Computed values

amorphous Ga<sub>2</sub>O<sub>3</sub>, O atom (bonded to 4 Ga; to 3 Ga without the defect; 3.40 Å from the defect) at an O vacancy (charge +2; the missing O was bonded to 3 Ga; nearest metals Ga at 2.1 Å, Ga at 2.4 Å, Ga at 3.0 Å, Ga at 3.2 Å and Ga at 3.5 Å) by r2SCAN (remark: not checked against measurements; a learned potential made the glass; the structure isn't a minimum in HSE06; includes a lasting rearrangement of the glass; without the cell's charged background, about 0.2 eV higher per unit of positive charge; with the core hole its sign may differ) → O 1s binding energy shift in the initial-state approximation, relative to the O mean in the pristine film -0.33 eV, O 1s binding energy shift in the initial-state approximation, relative to the same atom without the defect -0.11 eV
amorphous phase of In-Ga-Zn-O with 1:3:6 cation stoichiometry, interstitial H (charge +1) by r2SCAN (remark: not checked against measurements; a learned potential made the glass; without the cell's charged background, about 0.2 eV higher per unit of positive charge; with the core hole its sign may differ; some sites aren't minima in HSE06; some sites include a lasting rearrangement of the glass) → ΔBE(O 1s) (initial state, with defect minus without for the same atoms, mean over non-OH O at r ≤ 4 Å from the defect, 15-site average) 0.09 eV, defect-induced change in the average initial-state 1s binding energy of the same non-hydroxyl oxygen atoms within 4 Å of the defect (minimum across 15 sites) -0.13 eV, initial-state chemical shift of the O 1s binding energy (average for O up to 4 Å from the defect, OH groups excluded, relative to their own defect-free values, upper end of the range over 15 sites) 0.18 eV
a-InGaZnO<sub>4</sub> at a low density of 5.53 g/cm³, O atom (bonded to 2 In and 2 Zn; 3.40 Å from the defect) at an O vacancy holding two H (charge +2; as one H on metal and a hydroxyl; the missing O was bonded to 3 In and 1 Ga; nearest metals Ga at 1.9 Å, In at 2.3 Å, In at 2.4 Å, In at 2.6 Å and In at 3.5 Å) by r2SCAN (remark: not checked against measurements; a learned potential made the glass; includes a lasting rearrangement of the glass; without the cell's charged background, about 0.2 eV higher per unit of positive charge; with the core hole its sign may differ) → O 1s binding energy shift in the initial-state approximation, relative to the O mean in the pristine film -0.17 eV, O 1s binding energy shift in the initial-state approximation, relative to the same atom without the defect 0.17 eV
amorphous In-Ga-Zn oxide (In:Ga:Zn = 1:2:1), O atom (bonded to 3 In and 1 Zn; 2.90 Å from the defect) at an O vacancy holding one H (charge +1; as H on metal; the missing O was bonded to 3 In and 1 Ga; nearest metals In at 1.9 Å, In at 2.5 Å, In at 2.6 Å, Ga at 2.7 Å and Zn at 3.0 Å) by r2SCAN (remark: not checked against measurements; a learned potential made the glass; includes a lasting rearrangement of the glass; without the cell's charged background, about 0.2 eV higher per unit of positive charge; with the core hole its sign may differ) → O 1s binding energy shift in the initial-state approximation, relative to the O mean in the pristine film 0.08 eV, O 1s binding energy shift in the initial-state approximation, relative to the same atom without the defect -0.18 eV
amorphous phase of In-Ga-Zn-O with 2:1:1 cation stoichiometry, O atom (bonded to 2 In, 1 Ga and 1 Zn; 3.28 Å from the defect) at interstitial H (charge -1; as a hydroxyl; nearest metals Zn at 2.5 Å, Zn at 2.6 Å, In at 2.6 Å, In at 2.8 Å and Ga at 2.8 Å) by r2SCAN (remark: not checked against measurements; a learned potential made the glass; metals trap two of the electrons, and in HSE06 such forms are almost never as stable as charge +1; includes a lasting rearrangement of the glass; without the cell's charged background, about 0.2 eV higher per unit of positive charge; with the core hole its sign may differ) → O 1s binding energy shift in the initial-state approximation, relative to the O mean in the pristine film 0.41 eV, O 1s binding energy shift in the initial-state approximation, relative to the same atom without the defect 0.36 eV
amorphous In-Zn oxide (In:Zn = 2:1), O atom (bonded to 2 In and 2 Zn; 3.99 Å from the defect) at an O vacancy (charge +2; the missing O was bonded to 3 In and 1 Zn; nearest metals Zn at 1.9 Å, In at 2.3 Å, In at 2.6 Å, In at 2.7 Å and In at 3.2 Å) by r2SCAN (remark: not checked against measurements; a learned potential made the glass; without the cell's charged background, about 0.2 eV higher per unit of positive charge; with the core hole its sign may differ) → O 1s binding energy shift in the initial-state approximation, relative to the O mean in the pristine film -0.06 eV, O 1s binding energy shift in the initial-state approximation, relative to the same atom without the defect 0.22 eV
amorphous In-Ga-Zn oxide (In:Ga:Zn = 3:1:1), O atom (bonded to 3 In and 1 Ga; 2.98 Å from the defect) at an O vacancy (charge 0; the missing O was bonded to 3 In; nearest metals In at 1.7 Å, In at 1.8 Å, In at 2.2 Å, In at 3.2 Å and Ga at 3.6 Å) by r2SCAN (remark: not checked against measurements; a learned potential made the glass; with the core hole its sign may differ) → O 1s binding energy shift in the initial-state approximation, relative to the O mean in the pristine film 0.51 eV, O 1s binding energy shift in the initial-state approximation, relative to the same atom without the defect 0.10 eV
amorphous phase of In-Ga-Zn-O with 1:1:4 cation stoichiometry, O atom (bonded to 1 In and 3 Zn; 3.10 Å from the defect) at an O vacancy holding two H (charge 0; as two H on metals; the missing O was bonded to 4 Zn; nearest metals Zn at 1.9 Å, Zn at 2.0 Å, Zn at 2.1 Å, Zn at 2.1 Å and Zn at 3.7 Å) by r2SCAN (remark: not checked against measurements; a learned potential made the glass; includes a lasting rearrangement of the glass; with the core hole its sign may differ) → O 1s binding energy shift in the initial-state approximation, relative to the O mean in the pristine film -0.22 eV, O 1s binding energy shift in the initial-state approximation, relative to the same atom without the defect -0.08 eV
amorphous In<sub>2</sub>O<sub>3</sub>, O atom (bonded to 3 In; 3.27 Å from the defect) at interstitial H (charge -1; as H on metal; nearest metals In at 1.7 Å, In at 2.0 Å, In at 3.0 Å, In at 3.1 Å and In at 3.1 Å) by r2SCAN (remark: not checked against measurements; a learned potential made the glass; usually not the lowest form at this charge; includes a lasting rearrangement of the glass; without the cell's charged background, about 0.2 eV higher per unit of positive charge; with the core hole its sign may differ) → O 1s binding energy shift in the initial-state approximation, relative to the O mean in the pristine film -0.38 eV, O 1s binding energy shift in the initial-state approximation, relative to the same atom without the defect 0.10 eV
amorphous phase of In-Ga-Zn-O with 2:2:1 cation stoichiometry, O atom (bonded to 1 In and 2 Ga; 2.79 Å from the defect) at interstitial H (charge +1; as a hydroxyl; nearest metals In at 2.3 Å, Ga at 2.6 Å, In at 2.6 Å, In at 2.7 Å and Ga at 2.9 Å) by r2SCAN (remark: not checked against measurements; a learned potential made the glass; without the cell's charged background, about 0.2 eV higher per unit of positive charge; with the core hole its sign may differ) → O 1s binding energy shift in the initial-state approximation, relative to the O mean in the pristine film -0.18 eV, O 1s binding energy shift in the initial-state approximation, relative to the same atom without the defect -0.17 eV
amorphous In-Ga mixed oxide with a molar In-to-Ga ratio of 1:1, O atom (bonded to 3 Ga; 3.34 Å from the defect) at an O vacancy holding two H (charge +2; as one H on metal and a hydroxyl; the missing O was bonded to 1 In and 2 Ga; nearest metals In at 2.0 Å, Ga at 2.2 Å, Ga at 2.2 Å, Ga at 3.2 Å and In at 3.3 Å) by r2SCAN (remark: not checked against measurements; a learned potential made the glass; the structure isn't a minimum in HSE06; without the cell's charged background, about 0.2 eV higher per unit of positive charge; with the core hole its sign may differ) → O 1s binding energy shift in the initial-state approximation, relative to the O mean in the pristine film 0.94 eV, O 1s binding energy shift in the initial-state approximation, relative to the same atom without the defect 0.47 eV
amorphous phase of In-Ga-Zn-O with 3:1:2 cation stoichiometry, O atom (bonded to 2 In, 1 Ga and 1 Zn; 2.76 Å from the defect) at interstitial H (charge -1; as a hydroxyl; nearest metals Zn at 2.5 Å, Ga at 2.9 Å, In at 2.9 Å, Ga at 2.9 Å and In at 3.0 Å) by r2SCAN (remark: not checked against measurements; a learned potential made the glass; it may ionize in a larger cell; metals trap two of the electrons, and in HSE06 such forms are almost never as stable as charge +1; without the cell's charged background, about 0.2 eV higher per unit of positive charge; with the core hole its sign may differ) → O 1s binding energy shift in the initial-state approximation, relative to the O mean in the pristine film 0.43 eV, O 1s binding energy shift in the initial-state approximation, relative to the same atom without the defect 0.32 eV